DFT results

crystal  space group  functional  result
AsKMn₂Te  I4mm  r2SCAN+rVV10  largest atomic moment 4.02 μB; magnetisation 0.00 T; lead of parallel spins over the best other order -402 meV per magnetic atom
In₂N₃Sc  P6₃mc  DFT-r2SCAN  volume 15 Å³/atom